Formula, Symmetry, System, Theory, Remark, Result
WSSe, -, freestanding sheet, HSE06@PBE, doubtful, electron affinity 3.63 eV
Cd₅Zn₅S₂Te₈, "Cm, monoclinic", -, r²SCAN+rVV10, -, calculated smallest direct gap 0.715 eV
Al2NP, P3m1, -, DFT-PBEsol, -, energy of formation -0.71 eV per atom
Ni₂Ge, "P6₃/mmc, hexagonal", -, vdW-DF, -, density of states within about 0.2 eV of the Fermi level 0.696 states/eV per atom